Simulation summary

r2SCAN gives the (100) surface of Re2FeSn (F-43m) a specific surface energy of 1.26 J/m2.
r2SCAN predicts that the (1-14) surface of Ti6Bi7PrO24 (P1, triclinic) has a specific surface energy of 0.97 J/m2.
Experimentally, SiO2 (phase not stated) has a mean surface energy of 0.287 J/m² (surface free energy in vacuo). r2SCAN+rVV10 predicts that the (100) surface of SiO2 (I-42d) (remark: may be polar) has a specific surface energy of 3.39 J/m2.
r2SCAN gives the (001) surface of Sr16GeSi7O32 (P1) a specific surface energy of 0.97 J/m2.
r2SCAN gives the (121) surface of calcium indium sulfide (Imma, orthorhombic) a specific surface energy of 0.49 J/m2.
r2SCAN predicts that the (111) surface of NiNdGe2 (Cmcm, orthorhombic) (spin-unpolarized) has a specific surface energy of 1.23 J/m2.
r2SCAN predicts that the (10-14) surface of Ru2Ba3O9 (R-3c, rhombohedral) has a specific surface energy of 0.54 J/m2.
r2SCAN predicts that the (101) surface of Cd2SiAs4 (Pnma, orthorhombic) has a specific surface energy of 0.49 J/m2.